{"compound": "Li3CaCuTe3(10-2) surface", "space_group": "P21/m, No. 11", "method": "r2SCAN+rVV10", "surface energy σ [J m⁻²]": 0.43}
{"compound": "Sr3Sc3Sb4", "space_group": "C2/m", "method": "r2SCAN", "mass density [g/cm3]": 4.78, "energy above the lowest-energy combination of other phases [meV atom⁻¹]": 107, "cohesive energy [eV per atom]": 3.79, "density of states at the Fermi level [per eV per atom]": 0.49}
{"compound": "CuC", "space_group": "P-3m1, No. 164", "experimental value": "CuC (face-centered tetragonal, CaC2-like): density 4.62 g/cm³ (pycnometry)", "method": "r2SCAN+rVV10", "mass density [g/cm3]": 6.27, "energy above the lowest-energy combination of other phases [meV atom⁻¹]": 20, "cohesive energy [eV per atom]": 5.90, "density of states at the Fermi level [per eV per atom]": 0.15}
{"compound": "Ga5Hf6N10", "space_group": "P3m1, No. 156", "method": "r2SCAN", "cell volume per atom [Å³/atom]": 12.1}
{"compound": "SrTiCu", "space_group": "I4/mmm", "method": "r2SCAN", "enthalpy of formation [eV per atom]": -0.05}
{"compound": "Cd2Ga3P3Se2", "space_group": "P63/mmc", "method": "r2SCAN+rVV10", "mass density [g/cm3]": 4.95, "energy above the lowest-energy combination of other phases [meV atom⁻¹]": 333, "cohesive energy [eV per atom]": 3.05, "density of states at the Fermi level [per eV per atom]": 0.46}
{"compound": "InVMo2Se6", "space_group": "P3m1", "system": "double counting: fixed, bands: pbesol, kelvin: 600", "method": "PBEsol+DMFT at 600 K with a fixed double counting", "proportion of states on the magnetic ions at the poorer edge of the DMFT band gap, defined as 0 if the gap is absent or set by a broad band [%]": 0.00}
{"compound": "NaLi5S3", "space_group": "Imm2", "method": "HSE06", "calculated VBM–CBM gap [eV]": 4.43}